interstitial O impurity at an asymmetric Σ27 grain boundary in fcc Cu, (1 -4 1)/(-11 -4 5), misorientation 35.4°, MLFF-screened site, rank 2 out of 91 counting from the most stable, areal solute concentration 1.23 atoms/nm²
functional: DFT (r2SCAN)
remark: not checked against measurements
segregation energy from its most stable site in bulk Cu (negative if bound): -1.34 eV

Hf₀.₅Zr₀.₅O₂ (Pca2₁) doped with Ge at 6.25% of the cation sublattice, (001) thin film under -2% biaxial strain, one quasirandom Hf₁₅Zr₁₅Ge₂O₆₄ supercell
functional: r2SCAN+rVV10
mean Bader charge of Ge: 2.53 e
mean Bader charge of Hf: 2.72 e
mean Bader charge of Zr: 2.69 e
mean Bader charge of O: -1.35 e

clean TiN(100) surface, reaction MoCp2H2 → MoH2(C5H5)* + C5H5* (MoCp2H2 = bis(cyclopentadienyl)dihydridomolybdenum) at a full inhibitor layer of bis(dimethylamino)dimethylsilane (bound by SiMe2(NMe2)2 → SiC4H12N* + C2H6N*; 1.1 per nm²), 10 Pa gas pressure, 1.78 nm² cell
functional: transition-state theory on r2SCAN+rVV10
remark: not checked against measurements; its electronic state is in doubt; with estimated vibrations
log10 of the net rate per site in s⁻¹, ignoring competing reactions (150 °C): -17.1
log10 of the net rate per site in s⁻¹, ignoring competing reactions (250 °C): -14.0
log10 of the net rate per site in s⁻¹, ignoring competing reactions (350 °C): -11.9

the reaction CO2* → CO* + O* on Ir(211)
functional: harmonic transition-state theory on optB88-vdW//rev-vdW-DF2
remark: the same calculation in rev-vdW-DF2 missed its lab check on barriers
log10 of the forward rate constant in s⁻¹ (200 °C): 8.6
log10 of the forward rate constant in s⁻¹ (300 °C): 9.3
log10 of the forward rate constant in s⁻¹ (400 °C): 9.8
log10 of the backward rate constant in s⁻¹ (300 °C, per site at unit coverages): -2.4
log10 of the reaction probability per collision from the gas (300 °C): -1.1

Hf₀.₅Zr₀.₅O₂ (polar orthorhombic, No. 29) doped with La and Ta on 3.12% and 3.12% of the cation sites respectively, zero stress, one Hf₁₅Zr₁₅LaTaO₆₄ SQS supercell, coherent switching, oxygen moving across the cation planes, Pbcm pathway
functional: DFT (r2SCAN)
remark: the same calculation in r2SCAN+rVV10 missed its lab check; real films switch at far lower fields
intrinsic coercive field from the path's steepest slope (forward): 16.7 MV/cm
intrinsic coercive field from the path's steepest slope (backward): 17.2 MV/cm

CH₃CH(CH₂)NCHCNC(CH₂)CH₂* + O* → CH₃CH(CH)NCHCNC(CH₂)CH₂* + OH* step on the (111) surface of Ni
functional: harmonic transition-state theory on rev-vdW-DF2
remark: this method missed its lab check on barriers
log10 of the forward rate constant in s⁻¹ (200 °C, per site at unit coverages): 2.5
log10 of the forward rate constant in s⁻¹ (300 °C, per site at unit coverages): 4.4
log10 of the forward rate constant in s⁻¹ (400 °C, per site at unit coverages): 5.7
log10 of the backward rate constant in s⁻¹ (300 °C, per site at unit coverages): 4.2

pristine a-InGaZnO₄ after adsorption of 5.2 H/nm², reaction H(g) → H(surface), in-plane supercell area: 1.16 nm2
functional: RPBE//r2SCAN+rVV10
remark: not checked against measurements; a rebuilt layer, which a real surface needn't reach; one patch of a glass that a learned potential made
mean reaction energy (from zero up to this coverage): -2.70 eV

(0001) surface of β-Si₃N₄ bearing 6.0 Si-H bonds and 6.0 NH groups per square nanometer, reaction Si-H* + BuSH → Si-SBu* + H2 (BuSH = butanethiol), 10 Pa gas pressure, 1.50 nm² cell
functional: transition-state theory on optB88-vdW//r2SCAN+rVV10
remark: r2SCAN+rVV10 missed its lab check on sticking probabilities
Arrhenius activation energy of the reaction from the adsorbed state (250 °C): 2.02 eV
log10 of the rate constant of the reaction from the adsorbed state in s⁻¹ (250 °C): -7.9
log10 of the reverse rate constant in s⁻¹ (250 °C): -11.6
log10 of the reaction probability per collision (250 °C): -19.1